DFT results

compound; space group; system; functional; remark; result
InGaZnO4 in the amorphous phase; -; "O atom (bonded to 3 In and 1 Ga; 3.38 Å from the defect) at an O vacancy holding one H (charge -1; as H on metal; the missing O was bonded to 2 Ga and 1 Zn; nearest metals In at 2.0 Å, In at 2.1 Å, In at 2.4 Å, Ga at 2.8 Å and Ga at 3.5 Å)"; DFT-r2SCAN; "such values missed their lab check; a learned potential made the glass; it may ionize in a larger cell; metals trap two of the electrons, and in HSE06 such forms are almost never as stable as charge +1"; "C_Q (e²qQ/h) of ¹⁷O -2.39 MHz; η (EFG) 0.83"
Cl–H bond scission in adsorbed HCl to give adatoms on oxygen-precovered Mo(110) (10.7 O atoms/nm²); -; A = 1.12 nm²; rev-vdW-DF2; "this method missed its lab check on clean surfaces' barriers; an adsorbed state may be short-lived; the layer has a lower arrangement that the search missed; the saddle is mainly another motion than the bond's breaking"; transition-state energy relative to the adsorbed reactant 0.31 eV
gas-phase reaction CH3NCH2 → CH2N + CH3; -; -; a collision-limit estimate on ωB97M(2)//PBE0-D3(BJ) with Lindemann falloff; not checked against measurements; lg(k_upper / s⁻¹) at 300 °C, 100 Pa of N2 -11.6
amorphous indium gallium zinc oxide with an atomic ratio of In:Ga:Zn = 4:1:1; -; "In atom (bonded to 5 O; 3.63 Å from the defect) at an O vacancy holding one H (charge -1; as H on metal; the missing O was bonded to 3 In and 1 Ga; nearest metals In at 1.6 Å, In at 1.7 Å, In at 2.5 Å, In at 3.3 Å and In at 3.4 Å)"; DFT-r2SCAN; "not checked against measurements; a learned potential made the glass; it may ionize in a larger cell; metals trap two of the electrons, and in HSE06 such forms are almost never as stable as charge +1; without the cell's charged background, about 0.2 eV higher per unit of positive charge; with the core hole its sign may differ"; "initial-state In 1s core-level binding energy shift relative to the In average in the defect-free film 0.09 eV; In 1s BE shift (initial state only, same atom, defective minus pristine) -0.02 eV"
amorphous In-Zn-O with In:Zn = 1:2; -; "O atom (bonded to 1 In and 3 Zn; 3.95 Å from the defect) at an O vacancy (charge 0; the missing O was bonded to 2 In and 2 Zn; nearest metals In at 2.0 Å, Zn at 2.0 Å, Zn at 2.1 Å, In at 2.4 Å and Zn at 3.4 Å)"; LAK on r2SCAN geometries; "such values missed their lab check; a learned potential made the glass; it may ionize in a larger cell"; C_Q (e²qQ/h) of ¹⁷O 1.26 MHz
rhombohedral MoS2; -; Cr_i center; DFT-HSE06; "a lower state may be missing; this method missed its lab check"; "highest stable charge state 2 e; lowest stable charge state 0.00 e"
Ir–acac bond cleavage on Ir(111) (Ir(acac)(CO)* → Ir(CO)* + acac*); -; acac: acetylacetonate; harmonic transition-state theory on r2SCAN+rVV10//rev-vdW-DF2; "the same calculation in rev-vdW-DF2 missed its lab check on barriers; the saddle has no imaginary mode on a rigid slab"; "log10 of the forward rate constant in s⁻¹ at 200 °C 6.0; log10 of the forward rate constant in s⁻¹ at 300 °C 7.1; log10 of the forward rate constant in s⁻¹ at 400 °C 7.9; log10 of the site-normalized backward rate constant in s⁻¹ at unit coverages, 300 °C 10.4"
Ce_Hf at the 180° domain wall on (100) in polar orthorhombic HfO2 (space group Pca2_1); -; tetragonal order retained and polar layers in registry across the DW, defect charge 0, site (0, 0, 0) of the nonpolar reference cell, 1 defect/51 Å² of DW, DW propagation by intra-tetrahedral O displacement; r2SCAN on r2SCAN+rVV10 geometries; "not checked against measurements; depends on the cell's width"; domain-wall motion barrier without the defect, for the same wall area 0.321 eV
AsH3 adsorbate on a clean TiO2(101) substrate (anatase phase); -; molecular adsorption, coverage 0.86 nm⁻²; r2SCAN+rVV10; -; "min. d(As–Ti), adsorbate As to surface Ti 2.90 Å; largest change in As-H bond length on adsorption -0.015 Å"
the gas-phase dissociative ionization e⁻ + [MgF2]2 → MgF2⁺ + MgF2 + 2 e⁻; -; -; r2SCAN-D4//ωB97X-D3(BJ); not checked against measurements; 0 K thermochemical limit for the reaction 14.78 eV
WOF adsorbed on the W (110) facet; -; -; detailed balance with unit sticking on r2SCAN+rVV10//rev-vdW-DF2; the same calculation in rev-vdW-DF2 missed its lab check on binding energies; "log10 of the desorption rate constant in s⁻¹ at 200 °C -49.9; log10 of the desorption rate constant in s⁻¹ at 300 °C -38.0; log10 of the desorption rate constant in s⁻¹ at 400 °C -29.7"
NiAl; Pm-3m; (301) surface, unreconstructed, vicinal to Al-ended (100), second lowest-energy edge termination in PBEsol at midway chemical potentials, whose least coordinated atom is Al with 6 neighbours, with 0.5 more Al atoms per period than the crystal and its terraces would have; DFT-PBEsol; "not checked against measurements; may include a rearrangement that the flat terrace's cell can't make"; γ_surf (chemical potentials midway between the pure elements' limits) 2.4 J/m²
a-SiO2 with a surface OH coverage of 4.1 per nm²; -; "MoO2Cl2 adsorbed on a full inhibitor layer of hexamethyldisilazane (bound by SiMe3(NHSiMe3) + H* → SiC3H9* + SiC3H11N; 2.8 per nm²), 10 Pa gas pressure, 1.45 nm² cell"; transition-state theory on optB88-vdW//r2SCAN+rVV10; "not checked against measurements; one patch of a glass that a learned potential made; the slab has a lower form; with estimated vibrations"; log10 of the fractional coverage of physisorbed or chemisorbed intact molecules in equilibrium with the gas at 400 °C, not counting reactions -9.3
Si–Ge bond cleavage in Si(GeH3)F2-GeH3 (a cluster model of SiGe) by HF in aqueous solution; -; 3 extra explicit H2O, [etchant] = 1 M, associative pathway; r2SCAN-D4/SMD//B3LYP-D4; "this method missed its lab check; ωB97M-V's barriers for Ge and SiGe are far above those from measured etch rates"; "Gibbs free energy of activation ΔG‡ at 25 °C for the greatest climb from the reactants or any previously reached minimum 56.3 kJ/mol; common logarithm of the transition-state theory (TST) rate per bond per second in 1 molar etchant at 25 °C 2.9"
Si(111) surface with each topmost Si atom capped by one CH3; -; "surface C atom (bonded to 3 H, and to C of the adsorbate; 2.1 Å above the adsorbate-free surface's top heavy atom) beside reacted CO2 (turned into C2H3O2 (with CH3 from the slab, on Si)), adsorbed at an areal density of 0.87/nm²"; PBEsol ΔSCF on r2SCAN+rVV10 geometries; other products may be lower; carbon 1s ionisation energy referred to the adsorbate-free surface's vacuum level after calibration against a single measured line 289.70 eV
RuHCl(CO)3 adsorbed on the Ru (0001) facet; -; -; r2SCAN+rVV10//rev-vdW-DF2; "the same calculation in rev-vdW-DF2 missed its lab check; a ligand is bound by another atom than usual; some starts fell apart, so it may be short-lived"; formation energy relative to Ru(s), CH4(g), H2O(g), HCl(g) and H2(g) 2.18 eV
reaction RhCp(CO)* → Rh(Cp)* + CO* on Rh(111); -; -; harmonic transition-state theory on rev-vdW-DF2; this method missed its lab check on barriers; "log10 of the forward rate constant in s⁻¹ at 200 °C 10.4; log10 of the forward rate constant in s⁻¹ at 300 °C 11.0; log10 of the forward rate constant in s⁻¹ at 400 °C 11.4; log10 of the site-normalized backward rate constant in s⁻¹ at unit coverages, 300 °C 10.3"
a 4-layer stack of WSe2 in AbA BcB CbC BcB stacking; -; sites lettered from the bottom, anions in capitals; HSE06 on r2SCAN+rVV10 geometries; not checked against measurements; calculated energy gap 1.7 eV
Mo(N(CH3)2)4 adsorbed on Mo/N-terminated β-Mo2N(001); -; -; detailed balance with unit sticking on rev-vdW-DF2; this method missed its lab check on binding energies; "log10 of the desorption rate constant in s⁻¹ at 200 °C -19.6; log10 of the desorption rate constant in s⁻¹ at 300 °C -12.2; log10 of the desorption rate constant in s⁻¹ at 400 °C -7.1"
bare Cu(111); -; "reaction Ta(NMe2)5 → Ta(NMe2)4* + NMe2* (Ta(NMe2)5 = pentakis(dimethylamido)tantalum) at a full inhibitor layer of butanethiol (bound by BuSH → C4H9S* + ½ H2; 6.1 per nm²), less one molecule per cell,, 1.48 nm² cell"; rev-vdW-DF2//r2SCAN+rVV10; "not checked against measurements; a product has no bond to the surface, and might desorb; a surface atom is drawn up, over an unknown barrier"; ΔE_rxn (separated reactants → adsorbed products) 1.89 eV
surface-bound Ti(HN(CH3)2)(NH) on TiN(100) with mixed nitrogen–titanium termination; -; -; optB88-vdW//rev-vdW-DF2; the same calculation in rev-vdW-DF2 missed its lab check; formation energy ΔE_f with respect to solid titanium and gaseous CH4, NH3 and H2 0.87 eV
beta-MoSi2; -; Cl_i center, at the chemical-potential limit giving the lowest formation energy, Δμ(Cl) = -1.68 eV (elemental reference); r2SCAN with HSE06 band edges; "an unsure finite-size correction; a lower state may be missing; not checked against measurements"; "formation energy (charge +1, Fermi level at VBM) 10.41 eV; formation energy (charge 0, Fermi level at VBM) 10.75 eV; formation energy (charge -1, Fermi level at VBM) 11.08 eV; defect formation energy E^f for a mid-gap Fermi level 10.67 eV"
wurtzite AlN co-doped with Mg (16.7% of cation sites) and Ta (8.33% of cation sites); -; (0001) film, +1% biaxial strain, one Al36Mg8Ta4N48 SQS; r2SCAN+rVV10; -; "volume per cation site 22.25 Å³; c/a axial ratio 1.551; mean wurtzite u value 0.3883; mean biaxial stress (tension positive) 3.7 GPa"
gas-phase reaction SiCl3(NC4H8) → SiCl3 + NC4H8; -; NC4H8: pyrrolidino; ωB97M(2)//PBE0-D3(BJ); not checked against measurements; ΔH_diss(298 K) of the bond 413.0 kJ/mol
AlN; -; Be–vacancy pair moving on the Al sublattice, path: the lowest for long-range travel within one plane, charge -4; DFT-HSE06; "the pair may not be bound; not checked against measurements"; migration energy barrier 2.11 eV
gaseous SnH3(OMe); -; name: trihydrido(methoxo)tin; CCSD(T)//ωB97X-D3(BJ); not checked against measurements; "first vertical ionization energy 9.96 eV; adiabatic IP 9.33 eV"
CoCp(CO)2 adsorbed on β-Si3N4(0001) with 6.0 F and 6.0 NH per nm²; -; coverage 0.67 per nm², intact; r2SCAN+rVV10; -; "smallest interatomic distance between non-bonded adsorbate C and surface H atoms 2.51 Å; largest change in Co-C bond length on adsorption -0.040 Å; largest Δr(C–C) upon adsorption -0.028 Å"
gas-phase dissociative electron attachment e⁻ + MoCp2H → MoCpH + Cp⁻; -; -; r2SCAN-D4//ωB97X-D3(BJ); "not checked against measurements; a ground state's spin is unsure"; 0 K thermochemical limit for the reaction 3.13 eV
amorphous In-Ga-O with In:Ga = 1:1; -; "In atom (neighbours O at 2.08, 2.09, 2.21, 2.22, 2.23 and 2.34 Å; nearest metal In at 3.14 Å; 4.95 Å from the defect) at an O vacancy (charge +1; the missing O was bonded to 3 Ga; nearest metals Ga at 1.9 Å, Ga at 2.1 Å, Ga at 2.3 Å, Ga at 3.3 Å and In at 3.4 Å)"; HSE06 on r2SCAN geometries; "a learned potential made the glass; the structure isn't a minimum in HSE06; it may ionize in a larger cell; this form is never the stable one in HSE06"; "s-orbital spin population in the atom's PAW sphere 0.004 electrons; p-electron spin moment of the atom within its PAW sphere 0.003 electrons; local d spin magnetization in the PAW sphere 0.001 electrons"
polar orthorhombic (Pca21) Hf0.5Zr0.5O2 with Al on 12.5% of the cation sites and Ta on 12.5% of the cation sites; -; stress-free, one quasi-random Hf12Zr12Al4Ta4O64 cell, uniform polarization reversal with the polar and spacer layers swapping roles; r2SCAN+rVV10; "this method missed its lab check; real films switch at far lower fields"; "E_c (intrinsic, max. path slope, forward) 5.6 MV/cm; backward intrinsic coercive field (maximum-slope estimate from the switching path) 5.0 MV/cm"
solution-phase reaction HF + GeHF3 → GeF4 + H2 (solvent: water); -; in pure water, 1 M undissociated molecules, continuum solvation only; DLPNO-CCSD(T)/CBS//B3LYP-D4 plus ωB97M-V/SMD solvation; "checked against only a few measurements; the continuum hydrates HF too weakly"; Gibbs free energy of reaction at 25 °C 15.8 kJ/mol
sinoite (Si2N2O); -; H_i–F_O complex, charge -1, spin 1/2, about Cs symmetry, nucleus: N with 3 Si at 1.71 to 1.79 Å, 1.79 Å from the atom with the most spin, mean of 2 alike; DFT-HSE06; this charge is never the stable one; "principal component of A(¹⁴N) with the smallest absolute value 18.4 MHz; ¹⁴N principal hyperfine coupling constant (middle by magnitude) 18.5 MHz; largest-magnitude principal value of the ¹⁴N hyperfine tensor 23.5 MHz; core-polarization contribution to the ¹⁴N isotropic hyperfine coupling constant -1.15 MHz"